Calculated properties

LDA predicts that cerium-doped wurtzite Zn0.67Mg0.33O (2.08% of the cation sites) with 2.08% compensating cation vacancies (stress-free, single Zn30Mg16CeO48 special quasirandom structure, collective polarization reversal through the hexagonal-BN-like intermediate) (remark: not checked against measurements) has an energy offset of the reversed-polarization state from the starting state, without dopant migration of 0.4 meV per formula unit and a spontaneous polarization P_s (half the switched charge along c) of 87.9 μC cm⁻².

r2SCAN+rVV10 gives polar orthorhombic (Pca21) HfO2 with Sr on 3.12% of the cation sites and Mo on 3.12% of the cation sites (stress-free, one quasi-random Hf30SrMoO64 cell, uniform polarization reversal with the polar and spacer layers swapping roles) (remark: not checked against measurements) an energy offset of the reversed-polarization state from the starting state, without dopant migration of 1.5 meV per formula unit and a spontaneous polarization P_s (half the switched charge along c) of 53.1 μC cm⁻².